Calculated properties

gaseous Fe(CO), name: carbonyliron by binary-encounter-Bethe (BEB) theory on Hartree-Fock orbitals with an ωB97M-V threshold (remark: not checked against measurements; a ground state's spin is unsure) -> electron-impact ionization rate coefficient (Maxwellian electrons, kT = 2 eV) 1.4e-15 m³/s, electron-impact ionization rate coefficient (Maxwellian electrons, kT = 3 eV) 5.4e-15 m³/s, electron-impact ionization rate coefficient (Maxwellian electrons, kT = 5 eV) 1.9e-14 m³/s
gaseous Sb(OH)(OiPr)2, name: hydroxodiisopropoxoantimony by binary-encounter-Bethe (BEB) theory on G0W0 levels//ωB97X-D3(BJ) (remark: not checked against measurements) -> electron-impact ionization rate coefficient (Maxwellian electrons, kT = 2 eV) 4.7e-16 m³/s, electron-impact ionization rate coefficient (Maxwellian electrons, kT = 3 eV) 4.4e-15 m³/s, electron-impact ionization rate coefficient (Maxwellian electrons, kT = 5 eV) 3.1e-14 m³/s, electron-impact ionization rate coefficient (Maxwellian electrons, kT = 10 eV) 1.8e-13 m³/s